Simulation summary

Within r²SCAN+rVV10, C19H13ClN2O2 in P-1 is found to have a conduction-band effective mass of 13.00 m₀.
Within r²SCAN+rVV10, monoclinic Cu₂ZnSnTe₂Se₂ in C2 is found to have a mean Bader charge on copper atoms of 0.31 e, a mean Bader charge on zinc atoms of 0.68 e, a mean Bader charge on tin atoms of 0.98 e, a mean Bader charge on tellurium atoms of -0.43 e and a mean Bader charge on selenium atoms of -0.71 e.
Within hybrid DFT (HSE06), tetragonal Ba₄BiP₂ (barium bismuth phosphide) in I-42d is found to have a calculated energy band gap of 0.00 eV.
Sr2Rh5Zn5 in Pmmm was studied in DFT (r2SCAN), where its color coordinate L* equals 82, its a* equals -2, its colour coordinate b* equals 6 and its CIELAB chroma C* equals 6.
HfTiMoRh in F-43m was studied in DFT (r2SCAN), where its NN Hf–Mo separation equals 2.76 Å, its NN Hf–Rh separation equals 2.76 Å and its NN Ti–Mo separation equals 2.76 Å.
Cr14MoO24 in P-1 was studied in r²SCAN+U shifted to the HSE06 gap, where its refractive index in the long-wavelength limit equals 2.37, its clamped-ion dielectric permittivity ε(∞) equals 5.63, its n at 589 nm equals 2.69, its long-wavelength birefringence equals 0.129, its birefringence Δn at 589 nm equals 0.427 and its direct absorption edge (α = 1 μm⁻¹) equals 2.08 eV.
tetragonal Ti₈NiAg₃ intermetallic in P4/mmm was studied in DFT (r2SCAN), where its logarithmic derivative of the magnetic moment with respect to volume equals 8.18 and its bulk modulus (K) equals 126 GPa.
cubic ordered Zr₀.₇₅Ti₀.₂₅N in Pm-3m was studied in DFT (r2SCAN), where its average QTAIM atomic volume of Zr equals 11.1 Å^3, its average QTAIM atomic volume of Ti equals 9.1 Å^3 and its average QTAIM atomic volume of N equals 12.5 Å^3.
Within DFT (r2SCAN), orthorhombic Na₂GeO₃ in Cmc2₁ is found to have a conduction-band effective mass of 0.44 m₀.
Within r²SCAN+U, monoclinic NaMgTiCl₆ (sodium magnesium titanium chloride) in C2/c is found to have a site-resolved magnetic moment (Ti) of 0.84 μB.
Within r²SCAN+rVV10, orthorhombic C₄H₁₀AuO₂PSe₂ in Iba2 is found to have an E_form of -0.38 eV/atom.
Within r²SCAN+rVV10, GeSi2H in P-3m1 is found to have an energy above the hull (EAH) of 44 meV/atom, a cohesive energy per atom of 3.96 eV/atom and a crystallographic density Dx of 2.91 g/cc.
Within DFT (r2SCAN), monoclinic RbBiIF₃ in C2/m is found to have a conduction-band effective mass of 1.70 m₀.
Within r²SCAN+rVV10, orthorhombic RbHg₂I (rubidium mercury iodide) in Cmcm is found to have an E_form of -0.77 eV/atom.
tetragonal Hf₄CoAu intermetallic in P4/mmm was studied in DFT (r2SCAN), where its elastic constant C11 equals 238 GPa, its elastic constant C12 equals 63.1 GPa, its elastic constant C13 equals 115 GPa, its elastic constant C33 equals 171 GPa, its elastic constant C44 equals 80.5 GPa and its elastic constant C66 equals 57.3 GPa.
Yb3Pt2Ga9 in Immm was studied in DFT (r2SCAN), where its elastic constant C44 equals 69.9 GPa, its elastic constant C55 equals 65.3 GPa and its elastic constant C66 equals 55.0 GPa.